HfTiCSi in #31; PBEsol; lowest optical phonon frequency at Γ (imaginary shown as negative): 78.35 1/cm
Ga5PSb4 in #160; PET-OMAD-S (machine-learned potential) (remark: metallic, and in good metals electrons carry most of the heat; the lattice part leaves out scattering by electrons, so may be too high); lowest optical phonon frequency at Γ (imaginary shown as negative): 31.94 1/cm; lattice thermal conductivity (κxx + κyy + κzz)/3 at 300 K: 13.92 W m-1 K-1; lattice thermal conductivity perpendicular to the c axis at 300 K: 15.15 W m-1 K-1; c-axis κ_lat at 300 K: 11.46 W m-1 K-1; average κL at 300 K (isotopically pure): 14.14 W m-1 K-1
Hf3ZrCN3 in #221; HSE06; lowest optical phonon frequency at Γ (imaginary shown as negative): 155.2 1/cm
Ca3CoC4 in #12, +1% biaxial strain in the (100) plane, other dimensions held; r2SCAN; lowest optical phonon frequency at Γ (imaginary shown as negative): 73.81 1/cm
MnPt2 in Immm; HSE12s (remark: not the ground state); lowest optical phonon frequency at Γ (imaginary shown as negative): 80.20 1/cm
NiPt3Al8 in #221; EAM (force field); lowest optical phonon frequency at Γ (imaginary shown as negative): 15.39 1/cm
Cs2SeI4 in I4/mmm, +1.2% biaxial strain in the (001) plane; CHGNet 0.3.0+D3(BJ) (machine-learned potential); lowest optical phonon frequency at Γ (imaginary shown as negative): -29.67 1/cm
NiIn2 in #140; HSE06; lowest optical phonon frequency at Γ (imaginary shown as negative): 81.61 1/cm
V4ReMo3 in Fmmm; SevenNet-0 (machine-learned potential) (remark: doubtful: it relaxed to a cell whose proportions differ from the given one's by over 8%); lowest optical phonon frequency at Γ (imaginary shown as negative): 26.06 1/cm
rhombohedral vanadium sesquioxide, -2.4% biaxial strain in the (10-10) plane; PET-OMat-S (machine-learned potential); lowest optical phonon frequency at Γ (imaginary shown as negative): 214.4 1/cm
PbCd2ZnSe4 in #6, -1.2% biaxial strain in the (001) plane; r2SCAN; lowest optical phonon frequency at Γ (imaginary shown as negative): 21.20 1/cm
Sr2InSi in #38; HSE06; lowest optical phonon frequency at Γ (imaginary shown as negative): 84.18 1/cm
Hf5TiS6 in #189, -1% biaxial strain in the (0001) plane; r2SCAN; lowest optical phonon frequency at Γ (imaginary shown as negative): 132.0 1/cm
HgRhNiIn in #216, on the lattice of MgRhNiIn; HSE06; lowest optical phonon frequency at Γ (imaginary shown as negative): 154.9 1/cm
Mo2WRu3Ni6 in #12, -3.6% biaxial strain in the (001) plane, other dimensions held; r2SCAN; lowest optical phonon frequency at Γ (imaginary shown as negative): 97.35 1/cm
CaF2-type platinum dialuminide, -3.6% uniaxial strain along [001]; LDA; lowest optical phonon frequency at Γ (imaginary shown as negative): 244.7 1/cm